DFT results

PBE+U gives the (100) surface of CdZn2S3 (I-4m2) (7.9 Å film) (remark: doubtful: it includes the strain energy of another functional's geometry) a surface energy of 0.4 J m-2. DFT (PBE) predicts that a (001)-oriented rock salt niobium carbide surface (11.2 Å thin film) has a surface energy of 1.4 J m-2. As measured, NbC (Fm-3m) has a mean surface energy of 2.35 J/m². DFT (PBEsol) gives a (010)-oriented PdNiGeSi surface (Pmc2_1) (17.7 Å thin film) a surface energy of 1.9 J m-2. DFT (PBE) gives the (110) surface of rock-salt ScN (Fm-3m) (8.0 Å film) a surface energy of 2.8 J m-2. PET-OMat-S (machine-learned potential) gives the (100) surface of stishovite (silica) (10.6 Å thin film) a surface energy of 1.0 J m-2. When SiO2 (phase not stated) is measured, the mean surface energy is 0.3 J/m². SevenNet-l3i5 (machine-learned potential) predicts that the (001) surface of TiGeSi (C2/c) (10.9 Å film) has a surface energy of 1.4 J m-2. r2SCAN meta-GGA predicts that a (110)-oriented rutile germanium dioxide surface (P4_2/mnm) (6.3 Å thin film) has a surface energy of 1.0 J m-2. BLYP predicts that a (11-20)-oriented ordered Ta0.5Nb0.5C surface (P-6m2) (5.5 Å thin film) (remark: doubtful: it includes the strain energy of another functional's geometry) has a surface energy of 1.8 J m-2. BLYP predicts that a (010)-oriented monoclinic lithium zirconate surface (4.5 Å thin film) (remark: doubtful: it includes the strain energy of another functional's geometry) has a surface energy of 2.5 J m-2. MACE-MPA-0 (machine-learned potential) predicts that the (10-10) surface of MnZnSe2 (P-3m1) (6.5 Å film) has a surface energy of 0.3 J m-2. MACE-MPA-0 (machine-learned potential) gives a (0001)-oriented Fe2Ni surface (P-3m1) (12.1 Å thin film) a surface energy of 2.6 J m-2. r2SCAN meta-GGA gives a (110)-oriented aluminum antimonide surface (19.5 Å thin film) (remark: doubtful: it includes the strain energy of another functional's geometry) a surface energy of 0.7 J m-2.